the aqueous equilibrium [AuBr(H2O)3]²⁺ + Br⁻ ⇌ [AuBr2(H2O)2]⁺ + H2O
functional: ωB97M-V/SMD//B3LYP-D4 with no outer waters
remark: this method missed its lab check; the method's mean absolute error on like measurements is 8.1 log units
base-10 logarithm of the binding constant K at 25 °C: 26.3
standard Gibbs free energy change for the reaction at 25 °C: -150.0 kJ mol⁻¹

amorphous InGaZnO4 of low density (5.53 g/cm³), O atom (bonded to 1 In, 1 Ga and 2 Zn at 1.87 to 2.21 Å), defect-free, quenched sample 4
functional: HSE06 on r2SCAN geometries
remark: such values missed their lab check; a learned potential made the glass
NQCC C_Q for ¹⁷O: -2.14 MHz

wurtzite Al0.75Sc0.25N with Si on 6.25% of the cation sites and compensating vacancies on 2.08% of the cation sites, (0001) film at +1% biaxial strain, one quasi-random Al32Sc12Si3N48 cell
functional: r2SCAN+rVV10
CN_eff(N): 3.6
mean bond distance of N to its bonded neighbours: 1.920 Å

a-In–Ga–Zn–O with cation ratio In:Ga:Zn = 3:1:2, O atom (bonded to 1 In and 3 Zn; 3.94 Å from the defect) at an O vacancy (charge +2; the missing O was bonded to 1 In, 1 Ga and 2 Zn; nearest metals Zn at 2.3 Å, In at 2.7 Å, Zn at 2.7 Å, Ga at 2.9 Å and Ga at 3.3 Å)
functional: r2SCAN
remark: not checked against measurements; a learned potential made the glass; without the cell's charged background, about 0.2 eV higher per unit of positive charge; with the core hole its sign may differ
initial-state chemical shift of the O 1s binding energy from its mean in the defect-free film: 0.11 eV
O 1s binding energy shift in the initial-state approximation, relative to the same atom without the defect: 0.09 eV

a 4-atom Ti cluster on monolayer MoS2, lowest form found, unreacted with the surface
functional: r2SCAN+rVV10
remark: this method missed its lab check; rests on an intact structure that is metastable against reacting with the surface
Eb = [n E_adatom/slab − E_cluster/slab − (n − 1) E_slab]/n: 1.04 eV
energy required to detach a single atom from the cluster onto the bare surface as an isolated adatom: 0.83 eV
formation energy per atom relative to the bulk metal: 1.42 eV
Eb = (E_slab + n E_atom − E_cluster/slab)/n: 3.46 eV
ΔE of fission into supported clusters of size 2 and 2: 2.31 eV

zinc-blende aluminium phosphide [F4̄3m, no. 216], Ni atom occupying an Al lattice site
functional: r2SCAN with HSE06 band edges
remark: this method missed its lab check on levels
ZPL position for hole capture by a center of charge -1: 1.15 eV
lattice relaxation energy for hole capture by the -1 charge state: 0.20 eV
average vibrational quantum for hole capture by a center of charge -1: 37 meV
lower-bound estimate of the Huang–Rhys parameter S for hole trapping in charge state -1: 5.3
classical barrier height Eb for nonradiative h⁺ capture at q = -1: 1.15 eV
luminescence band width at room temperature for capture of a hole by the defect with charge -1: 0.26 eV

conversion of adsorbed MoI₂ and adsorbed hydrogen into adsorbed MoI and adsorbed HI on Mo(110)
functional: harmonic transition-state theory on r2SCAN+rVV10//rev-vdW-DF2
remark: the same calculation in rev-vdW-DF2 missed its lab check on barriers; a bond is so stretched that an adsorbate may be little more than its pieces; no saddle, and the path may rise further
log10 of the forward rate coefficient in s⁻¹ per surface site at 200 °C, for unit coverages of the reactants: -13.9
log10 of the forward rate coefficient in s⁻¹ per surface site at 300 °C, for unit coverages of the reactants: -9.0
log10 of the forward rate coefficient in s⁻¹ per surface site at 400 °C, for unit coverages of the reactants: -5.6

C interstitial at the coincidence-lattice interface between tetragonal MoSi₂(110) and Si-terminated 3C-SiC(111), areal solute density 1/0.71 nm⁻², commensurate 4:9 surface cells, θ = 0.1°, ε(SiC) = -2%, -2.3%
functional: r2SCAN
remark: not checked against measurements; an idealized interface, with no sites tried inside the SiC; includes a transfer of charge that parted faces wouldn't have
bulk-to-free-surface segregation energy of an interstitial solute, bulk MoSi₂ to SiC fracture surface (negative ⇒ segregation favoured): -4.34 eV

[Co(NO₃)(H₂O)₅]⁺ cation in water, octahedral, quartet, ligand bound by 1 O; ligand, in any protonation state: nitrate
functional: B3LYP-D4/C-PCM with no outer waters
harmonic frequency of the highest-energy normal mode: 3827 1/cm

Hf0.5Zr0.5O2/SiO2 on Si(001), Hf atom (bonded to 7 O at 2.03 to 2.39 Å; 5.1 Å into the amorphous Hf0.5Zr0.5O2 from the SiO2/Hf0.5Zr0.5O2 interface nearest the channel's lower face) in a stack
functional: PBEsol ΔSCF on HSE06 geometries
remark: atoms' shifts narrowly missed their lab check; one small model of the interface; a final state kept from drawing electrons into an empty level; the frozen core made Hf's shifts 21% too large in test molecules
Hf 4f core-level shift with respect to the mean binding energy in the a-Hf₀.₅Zr₀.₅O₂ interior: 0.09 eV
initial-state ΔBE(Hf 4f) vs. mean line in the a-Hf₀.₅Zr₀.₅O₂ interior: 0.13 eV
total minus initial-state Hf 4f core-level shift (both relative to the mean line inside the amorphous Hf₀.₅Zr₀.₅O₂): -0.04 eV

c-elemental silicon, Au-O pair (Au_Si–Oᵢ), charge 0, spin 1/2, about Cs symmetry, nucleus: O with 2 Si at 1.62 to 1.63 Å, part of the defect, 3.79 Å from the atom with the most spin
functional: r2SCAN on HSE06 geometries
remark: in a test radical the isotropic part was over 25% off the all-electron value
¹⁷O isotropic hyperfine coupling constant: 0.64 MHz
anisotropic part b of the ¹⁷O hyperfine interaction (A∥ = a_iso + 2b): 0.10 MHz

gaseous Ru(NMe2)2, name: bis(dimethylamido)ruthenium
functional: B2GP-PLYP-D3(BJ)//ωB97X-D3(BJ)
remark: the singlet is spin-contaminated, so the true gap is probably about twice this
electronic energy difference (singlet minus triplet): 0.25 eV